Calculations on the Te_I defect in triclinic Cu2HgBr3I [P1, no. 1] (1/5 substitution) with r²SCAN yield a net spin magnetization integrated over the cell of 1 Bohr magnetons and a maximum spin magnetic moment on a single atom of 0.169 Bohr magnetons.